Computed values

1. baddeleyite-type HfO2, carbon interstitial defect, net magnetization 1 μB (q = +3), 0 μB (q = +2), metastable geometry for q = +2: HISS (remark: one charge is never the lowest (negative U); the host also self-traps holes; such values missed their lab check) emission FWHM at 0 K for hole capture in charge state +2 0.68 eV
2. Si, tellurium-vacancy complex (Te_{Si}–Vac_{Si}), overall spin moment 1 μB when the defect charge is +1, 2 μB when it is 0: DD-r²SCAN (remark: the spin is unsure; such values missed their lab check) PL FWHM (0 K, electron capture, initial charge +1) 0.12 eV
3. 4H-SiC [P63mc], P on Si's site next to interstitial H, on the hexagonal site of Si, net spin 1 μB at charge +1 and 0 μB at charge 0, in a metastable form at charge +1: HISS (remark: one charge is never the lowest (negative U); such values missed their lab check) PL FWHM (0 K, electron capture, initial charge +1) 0.52 eV
4. AlN, germanium atom occupying a nitrogen lattice site, overall spin moment 3 μB when the defect charge is +2, 2 μB when it is +1: DD-r²SCAN (remark: such values missed their lab check) PL FWHM (0 K, electron capture, initial charge +2) 0.51 eV, emission FWHM at 0 K for hole capture in charge state +1 0.49 eV
5. m-ZrO2, chromium atom occupying a zirconium lattice site, overall spin moment 2 μB when the defect charge is 0, 3 μB when it is -1: HISS (remark: such values missed their lab check) PL FWHM (0 K, electron capture, initial charge 0) 0.69 eV
6. beta-Si3N4, tin atom occupying a silicon lattice site, overall spin moment 0 μB when the defect charge is 0, 1 μB when it is -1: DD-r²SCAN (remark: one charge is never the lowest (negative U); such values missed their lab check) emission FWHM at 0 K for hole capture in charge state -1 0.59 eV
7. monoclinic Ga2O3, oxygen vacancy defect, O site type: 3 × Ga at mean 1.91 Å, spin polarization 1 μB at q = +1 and 0 μB at q = 0, metastable minimum used for q = 0: HSE06 hybrid DFT (remark: one charge is never the lowest (negative U); the host also self-traps holes; such values missed their lab check) emission FWHM at 0 K for hole capture in charge state 0 0.52 eV
8. α-quartz SiO2 [P3221], arsenic–hydrogen defect pair (As_{Si}–H_{i}), net magnetization 1 μB (q = +1), 0 μB (q = 0), metastable geometry for q = 0: DD-r²SCAN (remark: one charge is never the lowest (negative U); such values missed their lab check) PL FWHM (0 K, electron capture, initial charge +1) 0.68 eV, emission FWHM at 0 K for hole capture in charge state 0 0.58 eV
9. bixbyite In2O3 [Ia-3], Li on In's site, on the In site with 6 O neighbours at a mean 2.19 Å, net spin 1 μB at charge -1 and 0 μB at charge -2: HISS (remark: one charge is never the lowest (negative U); the host also self-traps holes; such values missed their lab check) emission FWHM at 0 K for hole capture in charge state -2 0.47 eV
10. cubic BAs [F-43m], vacancy of B, net spin 1 μB at charge -2 and 0 μB at charge -3: r2SCAN meta-GGA (remark: such values missed their lab check) emission FWHM at 0 K for hole capture in charge state -3 0.10 eV
11. ZnGaInO4 [P2/m], rhenium atom occupying a gallium lattice site, no cation disorder, net spin moment per supercell 0 μB in charge state +4 and 1 μB in charge state +3: HSE06 hybrid DFT (remark: such values missed their lab check) PL FWHM (0 K, electron capture, initial charge +4) 0.47 eV
12. GaN, chromium atom occupying a gallium lattice site, overall spin moment 3 μB when the defect charge is 0, 4 μB when it is -1: HISS (remark: such values missed their lab check) emission FWHM at 0 K for hole capture in charge state -1 0.53 eV